Computed values

formula & symmetry & system & method & remark & result \\
\hline
Pt12CrTi3 & P4/mmm, no. 123 & Zr_Ti center (site 2 of 2), site fraction 1/6 & rMS-RPBEl & - & D(E) averaged from about 0.4 eV below to about 0.4 eV above E_F 0.569 states/eV per atom; spin polarisation in the vicinity of the Fermi level 33.67 %; total magnetic moment per cell 6.908 μ_B; maximum atom-resolved spin moment 3.328 μ_B \\
CoB & Cmcm, no. 63 & - & PBEsol & - & D(E) averaged from about 0.4 eV below to about 0.4 eV above E_F 0.457 states/eV per atom \\
CoYbCsS3 & Cmcm, no. 63 & - & PBEsol & doubtful & D(E) averaged from about 0.4 eV below to about 0.4 eV above E_F 0.638 states/eV per atom; spin polarisation in the vicinity of the Fermi level -2.39 % \\
Ga2CuInO4 & C2/m, no. 12 & V_In^0 center, 32 atoms per supercell & HSE06 & - & D(E) averaged from about 0.4 eV below to about 0.4 eV above E_F 0.071 states/eV per atom \\
SrPd4Al8 & C2/m & - & OFR2 & - & D(E) averaged from about 0.4 eV below to about 0.4 eV above E_F 0.288 states/eV per atom \\
Zr2MnCu & P4/mmm & - & BEEF-vdW & - & D(E) averaged from about 0.4 eV below to about 0.4 eV above E_F 0.895 states/eV per atom \\
IrGe4 & C2/c, no. 15 & Ir_i^0 center, 30 atoms per supercell & r²SCAN & doubtful: the cells may differ in a second way, such as a distortion that only some of them made, so their differences needn't come from the stated change & D(E) averaged from about 0.4 eV below to about 0.4 eV above E_F 0.217 states/eV per atom \\
AlCuV & P4/nmm, no. 129 & - & PBEsol & - & D(E) averaged from about 0.4 eV below to about 0.4 eV above E_F 0.587 states/eV per atom \\
AuPtCa2N & P4/mmm, no. 123 & P_N center, site fraction 1/8 & r2SCAN+SOC & - & D(E) averaged from about 0.4 eV below to about 0.4 eV above E_F 0.402 states/eV per atom \\
Co9Fe2InN3 & P-3m1, no. 164 & - & PBEsol & - & D(E) averaged from about 0.4 eV below to about 0.4 eV above E_F 0.855 states/eV per atom; spin polarisation in the vicinity of the Fermi level -54.99 %; maximum atom-resolved spin moment 3.045 μ_B; ΔH_mix relative to FeCo3N (Pm-3m) and InCo3N (Pm-3m) -1.461 meV/atom \\
Cu2Zr2GeSiP2 & P-4m2, no. 115 & P_Cu^0 center (site 2 of 2), 32 atoms per supercell & LDA & - & D(E) averaged from about 0.4 eV below to about 0.4 eV above E_F 0.276 states/eV per atom \\
AsP & P3m1, no. 156 & V_As^0 center, 36 atoms per supercell & r2SCAN+D3(BJ) & - & D(E) averaged from about 0.4 eV below to about 0.4 eV above E_F 0.196 states/eV per atom \\
VNbCSn & P-3m1, no. 164 & H_i^0 center, 32 atoms per supercell & r²SCAN & - & D(E) averaged from about 0.4 eV below to about 0.4 eV above E_F 0.573 states/eV per atom \\
InNi8Sc3 & R3m, no. 160 & Ga_In center, site fraction 1/4 & r²SCAN & - & D(E) averaged from about 0.4 eV below to about 0.4 eV above E_F 0.793 states/eV per atom \\
Al8NiCoPt2Ru4 & I4/mmm, no. 139 & - & PBEsol & - & D(E) averaged from about 0.4 eV below to about 0.4 eV above E_F 0.386 states/eV per atom; spin polarisation in the vicinity of the Fermi level -2.15 %; maximum atom-resolved spin moment 0.567 μ_B; ΔH_mix relative to Ru2PtCoAl4 (P4/mmm) and Ru2PtNiAl4 (P4/mmm) -1.622 meV/atom \\
Mn4WTi & F-43m, no. 216 & V_Ti^0 center, 24 atoms per supercell & HSE06 & - & D(E) averaged from about 0.4 eV below to about 0.4 eV above E_F 0.804 states/eV per atom \\